DFT results

## gallium zinc oxide (amorphous, 2 Ga per 1 Zn), O atom (bonded to 3 Ga and 1 Zn; to 2 Ga and 2 Zn without the defect; 2.22 Å from the defect) at an O vacancy (charge +2; the missing O was bonded to 2 Ga and 2 Zn; nearest metals Ga at 2.1 Å, Ga at 2.3 Å, Zn at 2.4 Å, Zn at 2.7 Å and Ga at 3.6 Å)
DFT (r2SCAN) results
remark: not checked against measurements; a learned potential made the glass; without the cell's charged background, about 0.2 eV higher per unit of positive charge; with the core hole its sign may differ
initial-state O 1s binding-energy shift (relative to its element's mean in the defect-free film): 1.11 eV
initial-state O 1s binding-energy shift (relative to the same atom without the defect): 1.15 eV

## amorphous mixed oxide of indium, gallium and zinc in the atomic proportions 10:1:1, O atom (bonded to 3 In and 1 Zn; 3.65 Å from the defect) at an O vacancy holding two H (charge +2; as one H on metal and a hydroxyl; the missing O was bonded to 2 In and 1 Ga; nearest metals Ga at 1.8 Å, In at 2.0 Å, In at 2.3 Å, In at 3.2 Å and In at 3.5 Å)
DFT (r2SCAN) results
remark: not checked against measurements; a learned potential made the glass; without the cell's charged background, about 0.2 eV higher per unit of positive charge; with the core hole its sign may differ
initial-state O 1s binding-energy shift (relative to its element's mean in the defect-free film): -0.01 eV
initial-state O 1s binding-energy shift (relative to the same atom without the defect): 0.06 eV

## indium gallium oxide (amorphous, 1 In per 1 Ga), O atom (bonded to 3 Ga; 1.66 Å from the defect) at interstitial H (charge -1; as a hydroxyl; nearest metals Ga at 2.4 Å, In at 2.5 Å, In at 2.6 Å, Ga at 2.6 Å and Ga at 2.8 Å)
DFT (r2SCAN) results
remark: not checked against measurements; a learned potential made the glass; it may ionize in a larger cell; metals trap two of the electrons, and in HSE06 such forms are almost never as stable as charge +1; includes a lasting rearrangement of the glass; without the cell's charged background, about 0.2 eV higher per unit of positive charge; with the core hole its sign may differ
initial-state O 1s binding-energy shift (relative to its element's mean in the defect-free film): 0.24 eV
initial-state O 1s binding-energy shift (relative to the same atom without the defect): 0.12 eV

## amorphous mixed oxide of indium, gallium and zinc in the atomic proportions 1:2:1, O atom (bonded to 2 In, 1 Ga and 1 Zn; 3.59 Å from the defect) at interstitial H (charge +1; as a hydroxyl; nearest metals Zn at 2.4 Å, Ga at 2.5 Å, In at 2.7 Å, Zn at 2.8 Å and Zn at 2.9 Å)
DFT (r2SCAN) results
remark: not checked against measurements; a learned potential made the glass; without the cell's charged background, about 0.2 eV higher per unit of positive charge; with the core hole its sign may differ
initial-state O 1s binding-energy shift (relative to its element's mean in the defect-free film): 0.41 eV
initial-state O 1s binding-energy shift (relative to the same atom without the defect): 0.04 eV

## amorphous InGaZnO4, O atom (bonded to 3 In, 1 Ga and 1 Zn; 2.48 Å from the defect) at an O vacancy with one H 2.3 Å away (charge +1; as H on metal; the missing O was bonded to 1 In, 1 Ga and 2 Zn; the metals nearest to the vacant site are Ga at 2.0 Å, Zn at 2.2 Å, Zn at 2.4 Å, In at 3.0 Å and Ga at 3.1 Å)
DFT (r2SCAN) results
remark: not checked against measurements; a learned potential made the glass; without the cell's charged background, about 0.2 eV higher per unit of positive charge; with the core hole its sign may differ
initial-state O 1s binding-energy shift (relative to its element's mean in the defect-free film): -0.28 eV
initial-state O 1s binding-energy shift (relative to the same atom without the defect): -0.37 eV

## gallium zinc oxide (amorphous, 5 Ga per 1 Zn), O atom (bonded to 3 Ga; 3.37 Å from the defect) at an O vacancy holding one H (charge +1; as H on metal; the missing O was bonded to 2 Ga and 1 Zn; nearest metals Ga at 1.6 Å, Zn at 2.3 Å, Ga at 2.8 Å, Ga at 2.8 Å and Ga at 3.2 Å)
DFT (r2SCAN) results
remark: not checked against measurements; a learned potential made the glass; without the cell's charged background, about 0.2 eV higher per unit of positive charge; with the core hole its sign may differ
initial-state O 1s binding-energy shift (relative to its element's mean in the defect-free film): -0.29 eV
initial-state O 1s binding-energy shift (relative to the same atom without the defect): 0.04 eV

## indium gallium oxide (amorphous, 1 In per 2 Ga), O atom (bonded to 1 In and 2 Ga; 3.34 Å from the defect) at an O vacancy (charge +2; the missing O was bonded to 2 Ga; nearest metals Ga at 1.9 Å, Ga at 2.7 Å, Ga at 2.8 Å, In at 2.8 Å and Ga at 3.1 Å)
DFT (r2SCAN) results
remark: not checked against measurements; a learned potential made the glass; without the cell's charged background, about 0.2 eV higher per unit of positive charge; with the core hole its sign may differ
initial-state O 1s binding-energy shift (relative to its element's mean in the defect-free film): -0.09 eV
initial-state O 1s binding-energy shift (relative to the same atom without the defect): 0.20 eV

## indium gallium oxide (amorphous, 3 In per 1 Ga), O atom (bonded to 1 In and 2 Ga; 3.16 Å from the defect) at an O vacancy with one H 2.6 Å away (charge -1; as H on metal; the missing O was bonded to 3 In; the metals nearest to the vacant site are In at 1.6 Å, In at 2.2 Å, In at 2.5 Å, In at 2.8 Å and Ga at 3.0 Å)
DFT (r2SCAN) results
remark: not checked against measurements; a learned potential made the glass; it may ionize in a larger cell; metals trap two of the electrons, and in HSE06 such forms are almost never as stable as charge +1; without the cell's charged background, about 0.2 eV higher per unit of positive charge; with the core hole its sign may differ
initial-state O 1s binding-energy shift (relative to its element's mean in the defect-free film): 0.14 eV
initial-state O 1s binding-energy shift (relative to the same atom without the defect): -0.09 eV

## amorphous In-Ga oxide (In:Ga = 2:1), O atom (bonded to 1 In and 2 Ga; 2.85 Å from the defect) at an O vacancy (charge 0; the missing O was bonded to 3 In and 1 Ga; nearest metals In at 2.0 Å, In at 2.1 Å, In at 2.1 Å, Ga at 2.3 Å and Ga at 4.0 Å)
DFT (r2SCAN) results
remark: not checked against measurements; a learned potential made the glass; it may ionize in a larger cell; with the core hole its sign may differ
initial-state O 1s binding-energy shift (relative to its element's mean in the defect-free film): -0.06 eV
initial-state O 1s binding-energy shift (relative to the same atom without the defect): 0.27 eV

## indium zinc oxide (amorphous, 5 In per 1 Zn), O atom (bonded to 4 In; 3.92 Å from the defect) at an O vacancy holding two H (charge 0; as two H on metals; the missing O was bonded to 3 In; nearest metals In at 1.8 Å, In at 2.3 Å, In at 2.4 Å, In at 3.1 Å and In at 3.3 Å)
DFT (r2SCAN) results
remark: not checked against measurements; a learned potential made the glass; with the core hole its sign may differ
initial-state O 1s binding-energy shift (relative to its element's mean in the defect-free film): 0.27 eV
initial-state O 1s binding-energy shift (relative to the same atom without the defect): 0.08 eV

## amorphous Ga-Zn oxide (Ga:Zn = 1:1), O atom (bonded to 2 Ga and 1 Zn; 3.62 Å from the defect) at an O vacancy (charge 0; the missing O was bonded to 3 Ga; nearest metals Ga at 1.6 Å, Ga at 1.7 Å, Ga at 2.4 Å, Zn at 3.0 Å and Zn at 3.4 Å)
DFT (r2SCAN) results
remark: not checked against measurements; a learned potential made the glass; with the core hole its sign may differ
initial-state O 1s binding-energy shift (relative to its element's mean in the defect-free film): -0.49 eV
initial-state O 1s binding-energy shift (relative to the same atom without the defect): 0.04 eV

## amorphous mixed oxide of indium, gallium and zinc in the atomic proportions 4:2:3, O atom (neighbours In at 2.11 Å (which has 5 O), In at 2.11 Å (5 O), In at 2.12 Å (5 O); 2.59 Å from the defect) at an O vacancy (charge +2; the missing O was bonded to 4 In; nearest metals In at 2.3 Å, In at 2.5 Å, In at 2.6 Å, Zn at 3.2 Å and In at 3.4 Å)
DFT (r2SCAN) results
remark: not checked against measurements; a learned potential made the glass; without the cell's charged background, about 0.2 eV higher per unit of positive charge; with the core hole its sign may differ
initial-state O 1s binding-energy shift (relative to its element's mean in the defect-free film): -0.03 eV
initial-state O 1s binding-energy shift (relative to the same atom without the defect): 0.37 eV